compound & space group & case & theory & remark & volume [Å³ per atom] \\
\hline
orthorhombic ordered Ba$_{0.25}$Ca$_{0.75}$O & Cmmm & at 4.5 GPa & HSE06 hybrid DFT & - & 15.1 \\
tetragonal Ni$_{6}$FeHf & P4/mmm & - & CHGNet 0.3.0 (machine-learned potential) & - & 11.9 \\
trigonal Ni$_{2}$Mo$_{3}$Nb$_{4}$ & P$\bar{3}$m1 & -1.5% [1$\bar{1}$00] uniaxial strain & r2SCAN meta-GGA & - & 15.6 \\
orthorhombic Ni$_{2}$Ir$_{3}$GeSi$_{4}$ & Amm2 & - & r2SCAN meta-GGA & - & 14.1 \\
Sn4PbAs2 & P1 & - & PET-OMat-S (machine-learned potential) & - & 31.7 \\
Pd5SnPb & P4/mmm & -0.5% uniaxial strain along [001] & DFT (PBEsol) & - & 17.5 \\
FeSi & Pm-3m & - & MS2 & - & 10.3 \\
monoclinic TlAg$_{2}$RbSe$_{2}$ & C2/m & - & PET-MAD-S 1.6 (machine-learned potential) & - & 28.1 \\
tetragonal TiCdN$_{2}$ & I4$_{1}$/amd & - & r2SCAN meta-GGA & - & 11.5 \\
hexagonal Al$_{6}$Ga$_{2}$Mn & P$\bar{6}$2m & - & PET-OMat-S (machine-learned potential) & - & 16.0 \\
monoclinic InAu$_{5}$F$_{8}$ & C2/m & - & DFT (PBEsol) & doubtful: it relaxed to a cell whose proportions differ from the given one's by over 8% & 18.1 \\
trigonal InBNSb & P3m1 & - & DFT (PBEsol) & - & 16.7 \\
Na2SbScSe4 & P2/m & - & PET-OMat-S (machine-learned potential) & - & 25.0 \\
hexagonal Co$_{2}$PbBaO$_{6}$ & P$\bar{6}$m2 & ferromagnetic & DFT (PBEsol) & - & 12.3 \\
monoclinic AlGaInSb$_{3}$ & Cm & - & r2SCAN meta-GGA & - & 31.0 \\
PbAu2SiSe4 & I222 & - & optB88-vdW & doubtful: it relaxed to a cell whose proportions differ from the given one's by over 8% & 27.6 \\